{"formula": "AsF6H2LiO", "sg": "Imma, No. 74", "xc": "DD-RSH-CAM", "calculated widest gap near the Fermi level [eV]": 11.82, "calculated gap between filled and empty levels [eV]": 11.82}
{"formula": "CoGa5LaNi", "sg": "Imm2, No. 44", "xc": "DFT-HSE06", "density of states within about 0.4 eV of the Fermi level [states/eV per atom]": 0.302}
{"formula": "Al2GaInP4", "sg": "I-42m, No. 121", "case": "(100) facet, film thickness 8.4 Å", "xc": "DFT-r2SCAN", "calculated band gap [eV]": 1.27}
{"formula": "IrPt7", "sg": "Fm-3m, No. 225", "case": "neutral iridium vacancy, 32 atoms/cell", "xc": "DFT-PBEsol", "density of states within about 0.4 eV of the Fermi level [states/eV per atom]": 1.517}
{"formula": "O8SrTi4", "sg": "R-3m, No. 166", "case": "hafnium replacing titanium (site 1 of 2), 1-in-8 replacement", "xc": "DFT-HSE06", "density of states within about 0.4 eV of the Fermi level [states/eV per atom]": 0.308}
{"formula": "CrMo2N6W2Zr", "sg": "P312, No. 149", "xc": "MS-PBEl", "density of states within about 0.4 eV of the Fermi level [states/eV per atom]": 0.485}
{"formula": "AlAsGa3Sb3", "sg": "P1, No. 1", "case": "neutral aluminum vacancy, 32 atoms/cell", "xc": "DFT-HSE06", "calculated gap between filled and empty levels [eV]": 0.000}
{"formula": "LaCrCl3F3", "sg": "Fmm2", "xc": "DFT-r2SCAN", "calculated band gap [eV]": 2.48}
{"formula": "As8GaIn7", "sg": "I-4m2, No. 119", "case": "tin replacing indium (site 3 of 3), 1-in-14 replacement", "xc": "DFT-r2SCAN", "calculated gap between filled and empty levels [eV]": 0.000}
{"formula": "Ag2AuSn", "sg": "I-4m2, No. 119", "case": "indium replacing silver (site 1 of 2), 1-in-16 replacement", "xc": "DFT-r2SCAN", "lattice constant a [Å]": 4.342, "lattice constant c [Å]": 8.130, "mean distance from the doped site to its 12 nearest neighbours [Å]": 3.045, "change in volume per atom [%]": 1.288}
{"formula": "Ba3Cu2O5", "sg": "Immm, No. 71", "case": "(010) facet, film thickness 6.1 Å", "xc": "DFT-HSE06", "calculated smallest direct gap [eV]": 1.186}
{"formula": "CdO4Zn3", "sg": "I-42m, No. 121", "case": "(100) facet, film thickness 4.7 Å", "xc": "DFT-PBEsol", "electron affinity [eV]": 5.84}
{"formula": "CsCu4S3", "sg": "P4/mmm, No. 123", "xc": "DFT (LDA)", "density of states within about 0.4 eV of the Fermi level [states/eV per atom]": 0.504}
{"formula": "Al2AuZr", "sg": "P4/mmm, No. 123", "case": "mercury replacing aluminum, 1-in-16 replacement", "xc": "WC", "density of states within about 0.4 eV of the Fermi level [states/eV per atom]": 0.415}
{"formula": "Sr2ScBiO6", "sg": "P21/c", "case": "(010) surface, 5.8 Å film", "xc": "DFT-HSE06", "mean distance to the nearest neighbour [Å]": 2.074, "distance between the film's outermost nuclei [Å]": 5.042, "shortest distance between two atoms [Å]": 1.893}
{"formula": "θ-Al2Cu", "sg": "I4/mcm, No. 140", "case": "cadmium replacing copper, 25% Cd-doped", "xc": "DFT-PBEsol", "density of states within about 0.4 eV of the Fermi level [states/eV per atom]": 0.310}
{"formula": "CrInMn2N", "sg": "Cmmm, No. 65", "case": "neutral antisite manganese on the chromium sublattice, 30 atoms/cell", "xc": "DFT-HSE06", "net spin moment of the cell [μB]": 2.186, "largest spin moment on one atom [μB]": 3.311}
{"formula": "FrAsSe3", "sg": "P21", "xc": "PET-MAD-S 1.6 (machine-learned potential)", "volume [Å³ per atom]": 35.8}
{"formula": "As2Cs4Zn", "sg": "R-3m, No. 166", "xc": "DFT-r2SCAN", "calculated widest gap near the Fermi level [eV]": 1.032, "calculated gap between filled and empty levels [eV]": 1.032}
{"formula": "AgAu2Zn4", "sg": "R-3m, No. 166", "case": "(0001) facet, film thickness 13.8 Å", "xc": "DFT-HSE06", "density of states within about 0.2 eV of the Fermi level [states/eV per atom]": 0.254}
{"formula": "Cs2LiYI6", "sg": "Fm-3m", "case": "neutral Y-on-Li antisite, 40-atom cell", "xc": "r²SCAN+D3(BJ)", "remark": "doubtful", "net spin moment of the cell [μB]": 0.500, "largest spin moment on one atom [μB]": 0.159}
{"formula": "As2La2O2PdZn", "sg": "P-4m2, No. 115", "xc": "DFT-HSE06", "density of states within about 0.4 eV of the Fermi level [states/eV per atom]": 0.317}
{"formula": "CuLaO3", "sg": "R-3c, No. 167", "case": "arsenic replacing copper, 25% As-doped", "xc": "DFT-PBEsol", "density of states within about 0.4 eV of the Fermi level [states/eV per atom]": 0.254}
{"formula": "CdHg4SeTe4", "sg": "Imm2", "case": "(010) surface, 9.1 Å film", "xc": "HISS", "calculated smallest direct gap [eV]": 1.537}
{"formula": "SrCa2ZnN", "sg": "P4/mmm", "xc": "HISS", "density of states within about 0.4 eV of the Fermi level [states/eV per atom]": 0.509}
{"formula": "scheelite-type zirconium silicate", "case": "beryllium replacing silicon, 1-in-4 replacement", "xc": "DFT-PBEsol", "calculated widest gap near the Fermi level [eV]": 3.982, "calculated gap between filled and empty levels [eV]": 0.000, "lab value": "undoped ZrSiO4 (body-centred tetragonal, I41/amd): band gap 6.5 eV (approximate)"}
{"formula": "In8PAs6Sb", "sg": "Cm", "case": "neutral Sb-on-As antisite (site 5 of 6), 32-atom cell", "xc": "PBEsol0+SOC", "calculated widest gap near the Fermi level [eV]": 0.639, "calculated gap between filled and empty levels [eV]": 0.639}
{"formula": "Ag3BiSe4", "sg": "Pmn21, No. 31", "case": "arsenic replacing selenium (site 1 of 3), 1-in-16 replacement", "xc": "DFT-r2SCAN", "substitution energy [eV]": 0.95}
{"formula": "AlAs2Na3", "sg": "Ibam, No. 72", "case": "neutral aluminum vacancy, 48-site supercell, all Δμ = 0 relative to the elemental phases", "xc": "DFT-r2SCAN", "defect formation energy [eV]": 3.80}
{"formula": "Zr8Pt2InGa5", "sg": "I4/mmm", "xc": "DFT-HSE06", "remark": "doubtful: the cells may differ in a second way, such as a distortion that only some of them made, so their differences needn't come from the stated change", "density of states within about 0.4 eV of the Fermi level [states/eV per atom]": 0.524, "energy of mixing from Zr4PtIn3 and Zr4PtGa3 in the P4/mmm structure [meV/atom]": 4.332}
{"formula": "Al10As10GaInSb2", "sg": "Fmm2, No. 42", "xc": "DFT-PBEsol", "calculated band gap [eV]": 0.80}
{"formula": "TiCu3Ag5", "sg": "Imm2", "xc": "DFT-r2SCAN", "energy of formation [eV per atom]": 0.16}